Computed values

Within r2SCAN meta-GGA, GeSiN2O (Cc) is found to have an average distance from the Ge site to its 4 nearest neighbors of 1.810 angstrom. Within r2SCAN meta-GGA, MgGeO3 (C2/m) is found to have an average distance from the Ge site to its 4 nearest neighbors of 1.775 angstrom. AlIn3Ge2S2 (C2) was studied in HSE06 hybrid DFT, where its average distance from the Ge site to its 4 nearest neighbors equals 2.561 angstrom. Within r2SCAN meta-GGA, GaGe3C3N (Pm) is found to have an average distance from the Ge site to its 4 nearest neighbors of 1.958 angstrom. Within r2SCAN meta-GGA, Cd2Ge2AsP2Sb (C2) is found to have an average distance from the Ge site to its 4 nearest neighbors of 2.447 angstrom.